Simulation summary

formula, space group, functional, remark, E_form [eV atom⁻¹]
Ca6BiSiN2, Fm-3m, PBEsol, -, -0.90
Sr₃TiMoO₇, "I4mm, No. 107", PBEsol, -, -2.92
Zr₃MoN₄, "P-6m2, No. 187", PBE, -, -1.26
NiCoF2Cl2, Cmmm, PBE, -, -1.11
Cd₃In₂SiO₈, "Cm, No. 8", LDA, -, -1.68
SnSi₃C₂Ge₂, "Cm, No. 8", PBE, doubtful: it includes the strain energy of another functional's geometry, 0.33
RuCoPtAl₃, "P4mm, No. 99", PET-OMat-S (machine-learned potential), -, -0.77
TaMoN, "P4/nmm, No. 129", AM05, doubtful: it includes the strain energy of another functional's geometry, -0.97
Cr2WVN4, P3m1, r2SCAN, doubtful: it includes the strain energy of another functional's geometry, -0.63
CoPt₃Sn₄, "R3m, No. 160", r2SCAN, doubtful: it includes the strain energy of another functional's geometry, -0.20
PdRhCo₄Pt₂, "P2/m, No. 10", PBEsol, -, 0.03
NaLiSe₂, "P6₃/mmc, No. 194", PBEsol, -, -0.81
NaCrSe₂, "R-3m, No. 166", PBE, -, -0.82
brownmillerite Sr2In2O5, Ima2, PBE+D3, -, -2.15
Li₂VTe₂, "P-4m2, No. 115", PBEsol, doubtful: it includes the strain energy of another functional's geometry, -0.46
HfZr₅N₆, "Cm, No. 8", PBEsol, -, -1.93
HfNbO₄, "I4₁/a, No. 88", PBE, -, -2.83
Pb₂CdF₆, "I4/mmm, No. 139", PBE, -, -2.21
Fe₂Co₃Ag₃, "P4mm, No. 99", PBE, -, 0.23
CoNi5Cu2Al8, Cmmm, PBE, -, -0.55
Y₂Pd₂SiTe, "R3m, No. 160", LAK, doubtful: it includes the strain energy of another functional's geometry, -0.90
ZnSnO₂, "P4/nmm, No. 129", LDA, doubtful: it includes the strain energy of another functional's geometry, -1.38
TiTaSe2Te2, Pm, PBE, -, -0.74
In₂GaAlSe₆, "P-6m2, No. 187", PBE, -, -0.47